With HSE06+BSE, we obtain for LaLuAl₂O₆ (lanthanum lutetium aluminum oxide) (P4/mmm) a refractive index at 589 nm with excitons of 2.152.

Calculations on the (100) facet of Tl₄InBr₅ (thallium indium bromide) (I4/m) (thickness t = 20.7 Å) with HSE06 yield a theoretical band gap of 2.8 eV.

With r2SCAN+rVV10, we obtain for Fe substituting for Co (site 3 of 3) in intermetallic RuCoAl₂ (P4mm) (substitution level 1/12) a substitution energy of 0.8 eV.

Calculations on Te substituting for Nb in ferroelectric LiNbO₃ (25% Te-doped) with PBEsol (remark: doubtful) yield a net spin moment of the cell of 0.150 μB and a largest spin moment on one atom of 0.021 μB.